First-principles data

DFT-PBEsol run on rhombohedral MnB2SiO6 (No. 148) (remark: doubtful) finished: hole effective mass (harmonic mean over directions) = 4.152 m0
HSE06+D3 run on rhombohedral C3H12AlN (No. 160), 1 GPa (remark: doubtful: two programs disagree under rVV10) finished: hole effective mass (harmonic mean over directions) = 3.299 m0
HISS run on C4H10 (P21/c), at 4 GPa (remark: doubtful) finished: hole effective mass (harmonic mean over directions) = 1.681 m0
DFT-PBEsol run on rhombohedral LaInSeTe (No. 160) finished: hole effective mass (harmonic mean over directions) = 0.237 m0
HSE06+D3 run on WCl6 (R-3), +2.25% shear strain between [1-100] and [11-20] (remark: doubtful) finished: hole effective mass (harmonic mean over directions) = 3.817 m0
r2SCAN+D3(BJ) run on orthorhombic SeO3 (No. 40) finished: hole effective mass (harmonic mean over directions) = 2.364 m0
DFT-r2SCAN run on tetragonal Pb4CdS3Se2 (No. 107) finished: hole effective mass (harmonic mean over directions) = 0.245 m0
r2SCAN+rVV10 run on triclinic C4H10N4S2 (No. 2), 4 GPa (remark: doubtful) finished: hole effective mass (harmonic mean over directions) = 1.890 m0
SCAN+rVV10 run on rhombohedral NaBrF2 (No. 166), 10 GPa finished: hole effective mass (harmonic mean over directions) = 0.854 m0
DFT-r2SCAN run on rhombohedral YInS2 (No. 166) finished: hole effective mass (harmonic mean over directions) = 0.314 m0, Voigt–Reuss–Hill shear modulus = 25.90 GPa, Young's modulus (Voigt–Reuss–Hill average) = 65.65 GPa, single-crystal elastic constant C11 = 88.05 GPa, single-crystal elastic constant C12 = 24.37 GPa
TASK run on cubic NaAg2AlF6 (No. 225), 1.5 GPa (remark: doubtful) finished: hole effective mass (harmonic mean over directions) = 2.774 m0
DFT-r2SCAN run on rhombohedral GaAl3BP5 (No. 160), +0.5% isotropic strain within the (10-10) plane finished: hole effective mass (harmonic mean over directions) = 0.322 m0, E_strained − E_unstrained = 0.557 meV per atom, average of the two in-plane principal stresses (tension taken as positive) = 1.021 GPa